Within PET-OMat-S+D3(BJ) (machine-learned potential), a neutral vacant Se site (VSe) (site 3 of 3) in Ga2In4Te3Se3 (P3m1) (supercell size: 36 atoms, reference: pure elements) is found to have a defect formation energy of 2.42 eV.

A neutral vacant Ge site (VGe) (next to 1 C) in Ge3SiC (C2/m) (supercell size: 30 atoms, reference: pure elements) was studied in GGA-PBEsol, where its defect formation energy equals 1.35 eV.